compound & symmetry & system & expt. & functional & remark & result \\
\hline
W2Re2S7Se & P3m1 & - & - & PBE+D3(BJ) & - & density ρ 8.305 g/cm³; mean nearest-neighbour distance 2.409 Å; unit-cell parameter a 3.151 Å; unit cell dimension c 24.27 Å; mean distance d$_{avg}$ of the 6 nearest atoms from the W site 2.408 Å \\
La3ScO6 & Amm2 & - & - & DFT-PBE & - & density ρ 5.820 g/cm³; mean nearest-neighbour distance 2.258 Å; unit-cell parameter a 3.906 Å; lattice constant b 9.472 Å; unit cell dimension c 8.601 Å; mean distance d$_{avg}$ of the 4 nearest atoms from the Sc site 2.032 Å \\
YAlO3 & R-3c & - & YAlO3 (Pnma): density = 5.37 g/cm³ (298 K, Ce-activated) & DFT-PBE & - & density ρ 5.237 g/cm³; mean nearest-neighbour distance 1.977 Å; unit-cell parameter a 5.311 Å; unit cell dimension c 12.76 Å; shortest interatomic distance involving Al 1.912 Å \\
AuS$_2$Y & P3m1, trigonal & - & - & DFT-PBEsol & - & density ρ 6.213 g/cm³; mean nearest-neighbour distance 2.565 Å; unit-cell parameter a 4.390 Å; unit cell dimension c 5.605 Å; mean distance d$_{avg}$ of the 4 nearest atoms from the Y site 2.613 Å \\
lanthanum oxide & P$\bar{3}$m1, trigonal & - & density = 6.51 g/cm³ (theoretical full density), a = 3.93, c = 6.11 Å (La2O3 type (D5_2)) & DFT (LDA) & - & density ρ 6.957 g/cm³; mean nearest-neighbour distance 2.403 Å; unit-cell parameter a 3.885 Å; unit cell dimension c 5.949 Å; mean distance d$_{avg}$ of the 7 nearest atoms from the La site 2.488 Å \\
Ag$_2$AuIrLu$_4$ & R$\bar{3}$m, rhombohedral & - & - & DFT-PBEsol & - & density ρ 13.38 g/cm³; mean nearest-neighbour distance 2.915 Å; unit-cell parameter a 4.859 Å; unit cell dimension c 23.76 Å; mean distance d$_{avg}$ of the 8 nearest atoms from the Ir site 2.927 Å \\
BiInNi$_4$ & F$\bar{4}$3m, cubic & - & - & DFT-PBEsol & - & density ρ 10.84 g/cm³; mean nearest-neighbour distance 2.607 Å; unit-cell parameter a 6.995 Å; Ni-site bond distance averaged over the first neighbor shell 2.656 Å \\
Co$_4$Ni$_3$Si$_4$V & Pm, monoclinic & - & - & DFT-PBEsol & - & density ρ 7.420 g/cm³; mean nearest-neighbour distance 2.303 Å; unit-cell parameter a 4.922 Å; lattice constant b 3.653 Å; unit cell dimension c 7.173 Å; conventional unit cell angle β 93.61 ° \\
AlAs$_4$In$_3$ & Pmmm, orthorhombic & - & - & DFT-PBEsol & - & density ρ 6.328 g/cm³; mean nearest-neighbour distance 2.821 Å; unit-cell parameter a 3.797 Å; lattice constant b 4.096 Å; unit cell dimension c 11.32 Å; mean distance d$_{avg}$ of the 8 nearest atoms from the As site 2.894 Å \\
Al$_4$GaN$_6$Y & P3m1, trigonal & - & - & DFT-PBE & - & density ρ 4.057 g/cm³; mean nearest-neighbour distance 1.937 Å; unit-cell parameter a 3.233 Å; unit cell dimension c 15.85 Å; mean distance d$_{avg}$ of the 4 nearest atoms from the Y site 2.179 Å \\
SbAlPAs & Cc & - & - & DFT-PBEsol & - & density ρ 4.827 g/cm³; mean nearest-neighbour distance 2.463 Å; unit-cell parameter a 8.707 Å; lattice constant b 7.808 Å; unit cell dimension c 6.722 Å; conventional unit cell angle β 129.9 ° \\
gold & - & - & density = 19.32 g/cm³ (cast), a = 4.09 Å (fcc) & DFT-PBE & - & density ρ 18.26 g/cm³; mean nearest-neighbour distance 2.937 Å; unit-cell parameter a 4.154 Å; mean distance d$_{avg}$ of the 12 nearest atoms from the Au site 2.937 Å \\
GeHfSi$_3$W$_3$ & Pm, monoclinic & - & - & DFT-PBE & - & density ρ 11.97 g/cm³; mean nearest-neighbour distance 2.546 Å; unit-cell parameter a 4.884 Å; lattice constant b 4.209 Å; unit cell dimension c 5.986 Å; conventional unit cell angle β 92.11 ° \\
HgI$_4$Pb & P3m1, trigonal & - & - & PBE+D3(BJ) & - & density ρ 6.531 g/cm³; mean nearest-neighbour distance 3.140 Å; unit-cell parameter a 4.404 Å; unit cell dimension c 13.86 Å; mean distance d$_{avg}$ of the 6 nearest atoms from the Hg site 3.061 Å \\
GePb$_{14}$Sn & Amm2, orthorhombic & - & - & DFT-PBE & - & density ρ 7.639 g/cm³; mean nearest-neighbour distance 2.949 Å; unit-cell parameter a 9.857 Å; lattice constant b 9.848 Å; unit cell dimension c 13.85 Å; mean distance d$_{avg}$ of the 4 nearest atoms from the Pb site 3.029 Å \\
FeNi & Pm$\bar{3}$m, cubic & - & FeNi (tetrataenite, P4/mmm): density = 8.28 g/cm³ & DFT-PBEsol & - & density ρ 8.625 g/cm³; mean nearest-neighbour distance 2.429 Å; unit-cell parameter a 2.804 Å; shortest interatomic distance involving Ni 2.429 Å \\
MgO$_6$Sn$_5$ & Cm, monoclinic & - & - & DFT-PBE & - & density ρ 5.270 g/cm³; mean nearest-neighbour distance 2.140 Å; unit-cell parameter a 11.38 Å; lattice constant b 5.481 Å; unit cell dimension c 7.425 Å; conventional unit cell angle β 103.8 ° \\
BaPbF2Cl2 & R-3m & - & - & DFT-PBE & - & density ρ 4.665 g/cm³; mean nearest-neighbour distance 2.838 Å; unit-cell parameter a 4.433 Å; unit cell dimension c 28.46 Å; mean distance d$_{avg}$ of the 6 nearest atoms from the Pb site 2.672 Å \\
CaO$_6$PbSn$_2$ & P4/mmm, tetragonal & - & - & DFT-PBEsol & - & density ρ 7.264 g/cm³; mean nearest-neighbour distance 2.184 Å; unit-cell parameter a 4.048 Å; unit cell dimension c 8.100 Å; mean distance d$_{avg}$ of the 6 nearest atoms from the Sn site 2.025 Å \\
Al$_2$As$_5$BGaSb & R3m, rhombohedral & - & - & DFT-PBEsol & - & density ρ 4.666 g/cm³; mean nearest-neighbour distance 2.367 Å; unit-cell parameter a 3.833 Å; unit cell dimension c 52.95 Å; mean distance d$_{avg}$ of the 4 nearest atoms from the Sb site 2.817 Å \\
rock-salt vanadium monoxide & - & (110) in-plane biaxial strain of -1.5% & unstrained VO (Fm-3m): density = 5.55 g/cm³ (298 K) & DFT-PBEsol & - & density ρ 6.089 g/cm³; mean nearest-neighbour distance 2.064 Å; smallest first-neighbour distance of vanadium 2.064 Å; longest V–neighbour distance in the first coordination sphere 2.106 Å; ε$_{zz}$ (z normal to the (110) plane) 2.272 % \\
vanadium(II) bromide & P$\bar{3}$m1, trigonal & - & density = 4.58 g/cm³ (298 K), a = 3.768, c = 6.18 Å (CdI2 type) & PBE+D3(BJ) & not the ground state & density ρ 4.693 g/cm³; mean nearest-neighbour distance 2.621 Å; unit-cell parameter a 3.782 Å; unit cell dimension c 6.019 Å; mean distance d$_{avg}$ of the 3 nearest atoms from the Br site 2.621 Å \\
Ge$_3$Pd$_8$Si & P$\bar{6}$m2, hexagonal & - & - & DFT-PBE & - & density ρ 10.02 g/cm³; mean nearest-neighbour distance 2.576 Å; unit-cell parameter a 4.279 Å; unit cell dimension c 11.47 Å; Pd-site bond distance averaged over the first neighbor shell 2.815 Å \\
HgO$_4$Sn$_2$Zn & P4mm, tetragonal & - & - & rev-vdW-DF2 & - & density ρ 7.358 g/cm³; mean nearest-neighbour distance 2.164 Å; unit-cell parameter a 3.931 Å; unit cell dimension c 8.285 Å; mean distance d$_{avg}$ of the 4 nearest atoms from the Hg site 2.917 Å \\
HgSeSnTe & P$\bar{6}$m2, hexagonal & - & - & r²SCAN+D3(BJ) & - & density ρ 6.043 g/cm³; mean nearest-neighbour distance 2.776 Å; unit-cell parameter a 4.448 Å; unit cell dimension c 16.86 Å; mean distance d$_{avg}$ of the 3 nearest atoms from the Hg site 2.704 Å \\
SnGe7Pb4 & Cm & - & - & DFT-PBE & - & density ρ 6.539 g/cm³; mean nearest-neighbour distance 2.659 Å; unit-cell parameter a 16.31 Å; lattice constant b 4.411 Å; unit cell dimension c 10.68 Å; conventional unit cell angle β 105.8 ° \\
B2 RuTi & Pm$\bar{3}$m, cubic & (110) in-plane biaxial strain of -0.8% & - & DFT-PBEsol & - & density ρ 8.832 g/cm³; mean nearest-neighbour distance 2.617 Å; smallest first-neighbour distance of titanium 2.617 Å; longest Ti–neighbour distance in the first coordination sphere 2.643 Å; ε$_{zz}$ (z normal to the (110) plane) 0.693 % \\
Hf$_2$O$_9$Pb$_3$Zr & Cmm2, orthorhombic & - & - & DFT-PBE & - & density ρ 9.116 g/cm³; mean nearest-neighbour distance 2.154 Å; unit-cell parameter a 5.885 Å; lattice constant b 17.65 Å; unit cell dimension c 4.257 Å; Hf-site bond distance averaged over the first neighbor shell 2.007 Å \\
CO$_6$Si$_2$ & C2, monoclinic & - & - & DFT (LDA) & - & density ρ 3.013 g/cm³; mean nearest-neighbour distance 1.479 Å; unit-cell parameter a 7.472 Å; lattice constant b 4.803 Å; unit cell dimension c 5.043 Å; conventional unit cell angle β 91.26 ° \\
SiGa & P63/mmc & - & - & DFT (LDA) & - & density ρ 4.717 g/cm³; mean nearest-neighbour distance 2.589 Å; unit-cell parameter a 3.784 Å; unit cell dimension c 5.554 Å; shortest interatomic distance involving Ga 2.589 Å \\
BeZnSeTe & P3m1 & - & - & DFT-PBE & - & density ρ 5.014 g/cm³; mean nearest-neighbour distance 2.430 Å; unit-cell parameter a 4.013 Å; unit cell dimension c 6.671 Å; mean distance d$_{avg}$ of the 4 nearest atoms from the Be site 2.415 Å \\
lanthanum phosphate & I4$_1$/amd, tetragonal & - & LaPO4 (monazite, P21/c): density = 5.08 g/cm³ (calculated from cell) & DFT-PBEsol & - & density ρ 4.766 g/cm³; mean nearest-neighbour distance 1.703 Å; unit-cell parameter a 7.200 Å; unit cell dimension c 6.289 Å; mean distance d$_{avg}$ of the 8 nearest atoms from the La site 2.482 Å \\